formula  space group  case  theory  remark  surface energy [J/m2]
Hf3Co2Ge4  C2/m, no. 12  (010) facet, thickness t = 4.0 Å  PET-OMat-S (machine-learned potential)  -  1.39
AlFeRuTi  F-43m, no. 216  (110) facet, thickness t = 4.2 Å  r²SCAN  doubtful  2.19
SnNiSc  F-43m, no. 216  (110) facet, thickness t = 8.6 Å  vdW-DF-cx  doubtful: it includes the strain energy of another functional's geometry  1.52
CuIr2La2  Immm, no. 71  (100) facet, thickness t = 6.4 Å  HSE06  doubtful: it includes the strain energy of another functional's geometry  1.17
Al3Pd2PtZr3  P-62m, no. 189  (10-10) facet, thickness t = 6.0 Å  r2SCAN+SOC  -  2.00
La8Zn  I4/mmm  (110) surface, 22.6 Å film  HSE06  doubtful: it includes the strain energy of another functional's geometry  0.72
CsAuC2  P4/mmm  (110) surface, 13.4 Å film  r²SCAN  -  0.14
Ba4AsP  P4/mmm, no. 123  (101) facet, thickness t = 13.2 Å  r²SCAN  -  0.39
In3IrCa3Ge2  P-62m, no. 189  (10-10) facet, thickness t = 12.6 Å  r2SCAN+SOC  doubtful: it includes the strain energy of another functional's geometry  0.94
Fe5PtPdNi3  P4mm  (110) surface, 7.3 Å film  r²SCAN  doubtful: it includes the strain energy of another functional's geometry  2.21
PbGaIO6  P312, no. 149  (11-20) facet, thickness t = 10.3 Å  r²SCAN  -  1.04
Sn2ZnNiPt2La3  Amm2, no. 38  (010) facet, thickness t = 12.9 Å  r²SCAN  -  1.02
Pd2TeSe2S  P2_1, no. 4  (100) facet, thickness t = 6.1 Å  rev-vdW-DF2  doubtful: it includes the strain energy of another functional's geometry  0.56
AlPdMg4  I422, no. 97  (100) facet, thickness t = 6.7 Å  r2SCAN+rVV10  doubtful: it includes the strain energy of another functional's geometry  1.09
monoclinic BiBa2SbO6  -  (010) facet, thickness t = 6.0 Å  r2SCAN+D4  doubtful: it includes the strain energy of another functional's geometry  0.88
RbAg3Te2  C2/m  (110) surface, 13.0 Å film  HISS+SOC  doubtful: it includes the strain energy of another functional's geometry  0.26